Calculated properties

vdW-DF3-opt2 run on K2Si4O9 [P63/m] finished: E_f = -2.79 eV atom⁻¹; vs experimental value: K2Si4O9 (phase not stated): formation enthalpy -1035 kcal/mol (298 K, crystalline, from the elements)
r2SCAN0 run on Ge2 Mn1 Na2 Se6 [I4/mcm] finished: E_f = -0.85 eV atom⁻¹
rev-vdW-DF2 run on ThMn12-type TiBe₁₂ finished: E_f = -0.14 eV atom⁻¹
PBE+D3 run on rock-salt YbS [Fm-3m] finished: E_f = -2.26 eV atom⁻¹; vs experimental value: formation enthalpy -97.9 kcal/mol (298 K)
DFT (r2SCAN) run on B5 Cd1 K3 O10 [P2₁/c] finished: E_f = -2.40 eV atom⁻¹
r2SCAN+rVV10 run on Bi2 O6 Sr1 [P-31m] finished: E_f = -1.55 eV atom⁻¹
hybrid DFT (HSE06) run on Cl5 K1 Pb2 [P2₁/c] (remark: it relaxed far from the starting structure) finished: E_f = -1.46 eV atom⁻¹
r2SCAN-L run on rock-salt AgCl finished: E_f = -0.63 eV atom⁻¹; vs experimental value: formation enthalpy -127 kJ/mol (cubic, 293 K)
revPBE run on C2 Ce1 Ni1 [Amm2] finished: E_f = -0.22 eV atom⁻¹
RPA run on Hf5Sn3 [P63/mcm], on the r2SCAN structure (remark: from white Sn) finished: E_f = -0.43 eV atom⁻¹
RPBE run on cubic GeTe [Fm-3m] finished: E_f = -0.04 eV atom⁻¹; vs experimental value: GeTe (R3m): formation enthalpy -7.8 kcal/mol (298 K)
r2SCAN+D4 run on tetragonal Ru₂Ge₃ finished: E_f = -0.34 eV atom⁻¹
revPBE+D3 run on In1 Li1 [Fd-3m] finished: E_f = -0.32 eV atom⁻¹
hybrid DFT (HSE06) run on rhombohedral Zn₂GeO₄ finished: E_f = -1.67 eV atom⁻¹
r2SCAN+U, corrected for spin-orbit coupling run on Ni1 O6 Ta2 [P4₂/mnm] finished: E_f = -2.79 eV atom⁻¹
rev-vdW-DF2 run on La1 Pt1 [Cmcm] finished: E_f = -1.20 eV atom⁻¹; vs experimental value: formation enthalpy -199 kJ/mol (298 K, high temperature calorimetry)
DFT (PBE) run on K2Mo3O10 [C2/c] finished: E_f = -2.08 eV atom⁻¹
HSE06, corrected for spin-orbit coupling run on Ca1 N1 O2 Ta1 [Pmc2₁] finished: E_f = -2.48 eV atom⁻¹
r2SCAN+rVV10 run on MnAl₂O₄ spinel finished: E_f = -2.98 eV atom⁻¹; vs experimental value: formation enthalpy -2100.4 kJ/mol (cubic, 298 K)
PBE+D3 run on beta-PbO₂ finished: E_f = -0.86 eV atom⁻¹; vs experimental value: formation enthalpy -0.95576 eV/atom (298 K)
B3LYP run on Li1 P1 Zn1 [F-43m] finished: E_f = -0.71 eV atom⁻¹
RPBE run on Cs1 La1 O12 P4 [P2₁] finished: E_f = -2.32 eV atom⁻¹
RPBE run on MgZn2-type HfAl₂ finished: E_f = -0.43 eV atom⁻¹
vdW-DF2 run on SiS2-type BeBr₂ finished: E_f = -1.06 eV atom⁻¹; vs experimental value: formation enthalpy -355.6 kJ/mol, or -1.229 eV/atom (298 K)